Simulation summary

BAs (F-43m) at a substitutional Se doping level of 5.7×10²⁰ cm⁻³ (As-site dopant fraction x = 1.56%), periodic array of neutral dopants, at the undoped r2SCAN lattice
functional: DFT (r2SCAN)
remark: the same calculation in HSE06 missed its lab check
change from spin-orbit coupling in the optical effective mass (undoped host with as many electrons in rigid bands): 0.0 %

ZnTe (F-43m) at a substitutional Cl doping level of 2.8×10²⁰ cm⁻³ (Te-site dopant fraction x = 1.56%), periodic array of neutral dopants, at the undoped r2SCAN+rVV10 lattice
functional: DFT (r2SCAN)
remark: the same calculation in HSE06 missed its lab check
change from spin-orbit coupling in the optical effective mass (undoped host with as many electrons in rigid bands): 1 %